Computed values

Cr₅TaN₆ in Cm, #8 was studied in PBE, where its mean distance between the chromium site and the 6 closest atoms equals 2.054 Å.
wurtzite AlN in P63mc (+3.6% shear strain between [0001] and [11-20]) was studied in PBE, where its calculated min. direct gap equals 4.192 eV. In experiments on unstrained AlN (wurtzite, P63mc), the band gap is 6.0 eV (300 K).
Within rVV10, SnWS₃Te in P2₁/m, #11 (remark: without LO-TO splitting) is found to have a top zone-centre optical mode of 370 cm⁻¹.
Within PBEsol, AlGa₂GdO₆ in R3, #146 is found to have a highest spin moment of any atom of 6.776 Bohr magnetons.